Simulation summary

| formula | case | theory | substitution energy E_sub [eV] |
|---|---|---|---|
| B2 osmium monosilicide | substitutional ruthenium on the osmium site, 1 out of 16 | r²SCAN+SOC | -0.65 |